Simulation summary

Crystal  System  Functional  Remark  Classical electron capture barrier at charge 0 from the configuration coordinate diagram [eV]  Marcus barrier for conduction-band electron capture by the 0 charge state [eV]  Hole capture barrier from Marcus theory (initial charge state -1) [eV]
c-Si  complex of fluorine at an interstitial site and gold on a lattice site, spin magnetic moments of 2 and 1 μB in charge states 0 and -1, respectively  DFT-HSE06  it has rearranged away from the named sites; the spin is unsure; one vibration describes it poorly; such barriers missed their lab check, and real ones can be far lower  0.04  0.00  0.61